First-principles data

SrSiAs2, (110) film, about 10 Å thick (on the ordered crystal's own axes), with Sb for the outermost As | HSE06 | ionization potential (IP): 4.79 eV
tantalum silicide TaSi2 [P3212, trigonal], beryllium substituting for silicon (Be_Si), 1/18 substitution | PET-MAD-S 1.6 (machine-learned potential) | substitution energy: 0.54 eV